Simulation summary

La4Au6CuAgAl8 (space group I-42m) by DFT-r2SCAN => formation enthalpy -0.75 eV atom⁻¹
ScBiTe3 (space group R3m), sheet, 2 monolayers by r²SCAN+D3(BJ) (remark: doubtful) => electron affinity χ 5.76 eV
LiO (space group P42/mnm), neutral Li vacancy, 32-atom cell, Li-rich by PET-OMat-S (machine-learned potential) => defect formation energy 3.67 eV
MgPt2Zn2Ga2 (space group R-3m) by SevenNet-0 (machine-learned potential) => single-crystal elastic constant C44 6.07 GPa, isotropic Poisson ratio (VRH) 0.452, longitudinal wave speed cL in a polycrystal 3.158 km/s, S-wave velocity of the polycrystalline material 0.931 km/s, θD from the mean sound velocity 124.5 K